| Formula | Space group | Functional | Result | experiment |
|---|---|---|---|---|
| FeNa₂TeO₆ | R3, #146 | r²SCAN+U | ⟨μ_spin(Fe)⟩ including induced moments 4 μB | - |
| Mg₃RhGa intermetallic | Cmcm, #63 | r²SCAN | intensity reflection coefficient at 450 nm 56 %; intensity reflection coefficient at 550 nm 55 %; intensity reflection coefficient at 633 nm 60 %; intensity reflection coefficient at 650 nm 60 % | - |
| MgCd4O5 | I4/m | r²SCAN | m* of holes parallel to the (001) plane 3.3 mₑ; effective mass of holes in the c direction 0.68 mₑ | - |
| calcium yttrium sulfide (Ca₃YS₄) | Cmmm, #65 | r²SCAN | nearest-neighbour bond length d(Y–S) 2.78 Å; nearest-neighbour bond length d(Ca–S) 2.82 Å | - |
| BaIn₃ intermetallic | P6₃/mmc, #194 | r²SCAN | mean atomic volume 32.3 Å³ per atom | - |
| barium strontium titanium oxide (Ba₇SrTi₈O₂₄) | I4mm, #107 | r²SCAN + spin-orbit coupling | VB spin splitting 0.00 meV; spin-orbit-induced spin splitting in the conduction band 0.00 meV | - |
| stannite HgCu₂GeS₄ | I4̄2m, #121 | r²SCAN | shear modulus μ 29.1 GPa; Young's modulus (Y) 77.5 GPa; lateral contraction ratio ν 0.33; mass density 5.52 g/cm^3; bulk modulus (K) 76.5 GPa; universal elastic anisotropy index 0.89 | density = 5.53 g/cm³ (stannite, 300 K, X-ray) |
| titanium silicide (Ti₅Si) | R32, #155 | r²SCAN | CIELAB lightness 80; colour parameter a* 2; b* coordinate in CIELAB colour space -3; colour coordinate C* (CIELAB) 3 | - |
| rubidium cerium copper chloride (RbCeCuCl₆) | P1̄, #2 | HSE | calculated lowest direct bandgap 1.32 eV | - |
| strontium iron platinum oxide (Sr₄FePtO₈) | Cmmm, #65 | r²SCAN+U | net spin moment 0.35 μB per atom | - |
| calcium ruthenium phosphide (Ca₂RuP₄) | P2₁/c, #14 | r²SCAN | K_0 90 GPa | - |
| ScSr₂AsO₆ | Fm3̄m, #225 | r²SCAN | nearest-neighbour bond length d(As–O) 1.84 Å; nearest-neighbour bond length d(Sc–O) 2.07 Å; nearest-neighbour bond length d(Sr–O) 2.76 Å | - |
| YCl₃·6H₂O | P2/c, #13 | r²SCAN + spin-orbit coupling | VB spin splitting 0.00 meV; spin-splitting parameter α of the valence band 0.00 eV Å; spin-orbit-induced spin splitting in the conduction band 0.00 meV; conduction-band spin-splitting constant α 0.00 eV Å | - |
| SrSc₂Ir₉ intermetallic | R3̄m, #166 | r²SCAN | DOS at E_F with SOC 0.96 per eV per atom | - |
| EuIr4B4 | P42/n | r²SCAN | intensity reflection coefficient at 450 nm 44 %; intensity reflection coefficient at 550 nm 47 %; intensity reflection coefficient at 633 nm 45 %; intensity reflection coefficient at 650 nm 45 % | - |
| YScAu₄Al₂ intermetallic | R3̄m, #166 | r²SCAN | average Y Bader charge 1.80 e; average Sc Bader charge 1.65 e; average Au Bader charge -1.58 e; average Al Bader charge 1.43 e | - |